Computed values

[DFT-r2SCAN] Al₂BiGaO₆ (R3), superlattice, 2/2 stacking: calculated E_gap = 2.77 eV
[DFT-PBEsol] As₂HgP₂Zn (C2), superlattice, 1/1 stacking: calculated E_gap = 0.00 eV
[WC] IrPtW₂ (Pmm2), superlattice, 1/1 stacking: calculated E_gap = 0.00 eV
[r2SCAN0] delafossite CuAlO2 (R-3m): calculated E_gap = 4.50 eV
[DFT-HSE06] AlBi₄InSr₂ (Pmma), superlattice, 2/2 stacking: calculated E_gap = 0.00 eV
[DFT-PBEsol] Zr3Ti3CN2 (P-31m), 2 + 2 superlattice: calculated E_gap = 0.00 eV
[DFT-HSE06] CuNiP₄U₂ (P4̄m2), superlattice, 1/1 stacking: calculated E_gap = 0.00 eV
[MGGAC] MoNi₃ (P6₃/mmc): calculated E_gap = 0.00 eV
[MN12-SX] AsBiGaIn (P4̄m2), superlattice, 2/2 stacking: calculated E_gap = 0.00 eV
[DFT-PBEsol] Cd₆Zr (Fm3̄m): calculated E_gap = 0.00 eV
[DFT-r2SCAN] Ca6Mg2CN (P4/mmm), 2 + 2 superlattice: calculated E_gap = 0.00 eV
[SCAN] AgHf (P4/nmm): calculated E_gap = 0.00 eV
[DFT-PBEsol] Al₄CrTi₄W (P4/m): calculated E_gap = 0.00 eV
[PBEsol+DMFT] AsCo₂Te₂, atomically thin sheet, parallel-stacked bilayer, Te on top of Te: calculated E_gap = 0.00 eV
[DFT-PBEsol] TaV₄Zr (Pmma), superlattice, 2/2 stacking: calculated E_gap = 0.00 eV
[HSE03] Co₄CuMnSn₂ (P4/mmm), superlattice, 2/2 stacking (remark: doubtful: it relaxed to a cell whose proportions differ from the given one's by over 8%): calculated E_gap = 0.00 eV
[HSE06+D3] Bi₂Po₂S, atomically thin sheet, bilayer, 180° twist, Po on top of Po: calculated E_gap = 0.85 eV
[WC] Li₂RbTe₂Tl (P4mm): calculated E_gap = 1.48 eV
[DFT-PBEsol] Cr2As (Fm-3m) (remark: not the ground state): calculated E_gap = 0.00 eV
[DFT-PBEsol] GePd₂Pt₂Si (P3m1), superlattice, 2/2 stacking: calculated E_gap = 0.00 eV
[HLE17] 2H delafossite AlAuO₂: calculated E_gap = 0.21 eV
[DFT-r2SCAN] AsCa₂PSn₂ (P4mm): calculated E_gap = 0.00 eV
[vdW-DF-C09] ZrTiIr (Imma): calculated E_gap = 0.00 eV
[DFT-HSE06] ordered Sr₀.₅Ca₀.₅F₂ (P4/mmm), superlattice, 3/3 stacking: calculated E_gap = 9.00 eV